At the r2SCAN+rVV10 level, Pm-3m SrZrO3(100) on P-3m1 Ba3MgNb2O9(01-11) shows a work of separation per unit area of 2.86 J m⁻², a minimum atom–atom distance between film and substrate of 1.97 Å and an interfacial dipole energy of -1.76 eV.
At the r2SCAN with hybrid band edges level, amorphous Hf0.6Ta0.4O1.6N0.4 on 4H-SiC (remark: a learned potential made the glass) shows a valence band offset (VBO, barrier for holes from 4H-SiC into Hf0.6Ta0.4O1.6N0.4) of 1.372 eV.
At the r2SCAN+rVV10 level, the AgMg(110)/wurtzite-type GaN(10−10) interface shows an equilibrium interfacial distance d_0 of 2.18 Å.
According to r2SCAN, the VNi3/Si(110) contact has an interfacial energy per unit area (γ_int) of -0.38 J m⁻².
According to r2SCAN+rVV10, YAg(110) grown on PbS(110) (remark: this method failed a lab check: work of separation) has a work of separation per unit area of 1.73 J m⁻².
According to r2SCAN+rVV10, W2C(101) grown on K2SnCl6(111) (remark: this method failed a lab check: work of separation) has a work of separation per unit area of 1.78 J m⁻².
At the r2SCAN level, amorphous SiO2/predominantly crystalline HfO2 with an oxide layer of 75% aluminum and 25% polonium (remark: a learned potential made the glass) shows a thickness increase of 2.230 Å and an energy relative to the crystalline oxide, normalised per cation of 0.273 eV.
According to r2SCAN with HSE06 band edges, the ScIn3/AlGaAs2(110) contact (remark: this method failed its lab check) has an n-SBH of 0.80 eV and a p-SBH of 0.94 eV.